Q: What does r²SCAN+rVV10 give for the (001) facet of Al6Sr2O11 (Pnnm)?
A: The surface energy is 1.94 J/m².

Q: What does r²SCAN+rVV10 give for the (2-1-13) surface of GeAs2S6 (R3) (remark: may be polar)?
A: The surface energy is 0.25 J/m².

Q: What does r²SCAN give for Al4NiEr (Cmcm)?
A: The width of the hyperbolic range of photon energy is 0.00 eV, the chroma C* is 1, the lightness L* is 80, the redness a* is -1, the yellowness b* is -1 and the least plasma energy over polarisations is 2.86 eV.

Q: What does r²SCAN give for YNi2Ga5 (Immm)?
A: The resistivity at 300 K is 14.9 μΩ cm.